DFT results

PBEsol predicts that planar-constrained hexagonal h-ZnO with 25% of the cations replaced by Cd (clamped to the wurtzite phase's (0001) plane at +1% biaxial strain, one quasi-random Zn36Cd12O48 cell) (remark: not checked against measurements) has a lattice parameter a of 3.354 angstrom and a lattice constant c of 4.934 angstrom.
PBEsol gives SrTiO3 perovskite (2 Er_Ti + 1 O vacancy per 8 f.u.) (lowest arrangement found, stress-free, space group P1, pseudocubic axes a ≤ b ≤ c) (remark: not checked against measurements) a lattice parameter a of 3.967 angstrom, a length of lattice vector b of 3.969 angstrom, a lattice parameter c of 4.039 angstrom, a volume per formula unit of 63.60 Å3, a ⟨B–X–B⟩ angle (B = octahedral cation, X = bridging anion) of 160.9 deg and a largest absolute difference between a cell angle and 90° of 0.2 deg.
LDA gives the polar Pca2₁ phase of ZrO2 with 6.25 cat.% Sc and 3.12 cat.% W (stress-free, one quasi-random Zr29Sc2WO64 cell) (remark: not checked against measurements) a lattice parameter a of 5.205 angstrom, a unit-cell dimension along the b axis of 5.004 angstrom and a lattice constant c of 5.023 angstrom.
LDA gives rock salt-type AlN:Sr,Ti (4.17% Sr, 4.17% Ti, relative to all cations) (stress-free, one quasi-random Al44Sr2Ti2N48 cell) (remark: not checked against measurements) a lattice parameter a of 4.083 angstrom.
PBEsol gives perovskite (CaTiO3)_8 containing 2 Ca-site Nd and 2 Ti-site Al (one quasi-random cell, stress-free, space group Pm, pseudocubic axes a ≤ b ≤ c) (remark: not checked against measurements) a lattice parameter a of 3.791 angstrom, a length of lattice vector b of 3.798 angstrom, a lattice parameter c of 3.801 angstrom and a volume per formula unit of 54.73 Å3.
r2SCAN predicts that Ca-Zr co-doped wurtzite GaN with 16.7% Ca and 16.7% Zr on the cation sites ((0001) film at +2% biaxial strain, one quasi-random Ga32Ca8Zr8N48 cell) (remark: not checked against measurements) has a lattice parameter a of 3.430 angstrom and a lattice constant c of 5.199 angstrom.
r²SCAN+rVV10 predicts that rock salt-type GaN:Li,Zr (12.5% Li, 25% Zr, relative to all cations) (stress-free, one quasi-random Ga30Zr12Li6N48 cell) (remark: not checked against measurements) has a lattice parameter a of 4.404 angstrom.
r2SCAN predicts that planar-constrained hexagonal h-GaN with 8.33% of the cations replaced by In (clamped to the wurtzite phase's (0001) plane at -3% biaxial strain, one quasi-random Ga44In4N48 cell) (remark: not checked against measurements) has a lattice parameter a of 3.118 angstrom and a lattice constant c of 6.019 angstrom.
LDA predicts that rutile-phase TiO2 containing 2 Al in place of Ti and 1 vacant O site per 8 formula units (lowest arrangement found, (101) film clamped to the lattice of IrO2, space group P1, the ideal rutile cell's axes) (remark: not checked against measurements; the film keeps a shear from its dopants' order) has a lattice parameter a of 4.561 angstrom, a length of lattice vector b of 4.440 angstrom and a lattice parameter c of 2.932 angstrom.
r²SCAN+rVV10 gives Ruddlesden-Popper Sr5Ti4O13 with 1 Sn for Ti in 2 formula units (stress-free, space group C2, the ideal Ruddlesden-Popper cell's axes a ≤ b) (remark: not checked against measurements) a lattice parameter a of 3.903 angstrom, a length of lattice vector b of 3.903 angstrom, a lattice parameter c of 36.127 angstrom, a volume per formula unit of 275.17 Å3 and a ⟨B–X–B⟩ angle (B = octahedral cation, X = bridging anion) of 174.4 deg.
PBEsol gives AlN with dual cation substitution by Mg (16.7%) and Ti (16.7%) in the layered-hexagonal (h-BN-type) phase, layers held planar (clamped to the wurtzite phase's (0001) plane at +1% biaxial strain, one quasi-random Al32Mg8Ti8N48 cell) (remark: not checked against measurements) a lattice parameter a of 3.225 angstrom and a lattice constant c of 4.355 angstrom.
PBEsol predicts that perovskite BaZrO3:Mg (1 Mg_Ba per 8 f.u.) (stress-free, space group Amm2, pseudocubic axes a ≤ b ≤ c) (remark: not checked against measurements) has a lattice parameter a of 4.137 angstrom, a length of lattice vector b of 4.178 angstrom, a lattice parameter c of 4.178 angstrom, a volume per formula unit of 72.21 Å3, a ⟨B–X–B⟩ angle (B = octahedral cation, X = bridging anion) of 166.0 deg and a largest absolute difference between a cell angle and 90° of 0.7 deg.
LDA gives zb-ZnO:Na,Al with Na on 8.33% and Al on 8.33% of cation sites (stress-free, one quasi-random Zn40Na4Al4O48 cell) (remark: not checked against measurements) a lattice parameter a of 4.501 angstrom.
r²SCAN+rVV10 predicts that rock salt AlN with Ti on 2.08% of the cation sites and C on 2.08% of the anion sites (stress-free, one quasi-random Al47TiCN47 cell) (remark: not checked against measurements) has a lattice parameter a of 4.044 angstrom.
LDA gives zb-GaN:Mg,Ta with Mg on 16.7% and Ta on 8.33% of cation sites (stress-free, one quasi-random Ga36Mg8Ta4N48 cell) (remark: not checked against measurements) a lattice parameter a of 4.521 angstrom.
r²SCAN+rVV10 gives an anatase-based superlattice with TiO2 and HfO2 layers parallel to the (100) plane (3 and 1 cation planes in turn, stress-free, space group P21/m, the ideal anatase cell's axes) (remark: not checked against measurements) a lattice parameter a of 3.810 angstrom, a length of lattice vector b of 3.842 angstrom, a lattice parameter c of 9.827 angstrom, a volume per formula unit of 35.96 Å3 and a largest absolute difference between a cell angle and 90° of 0.5 deg.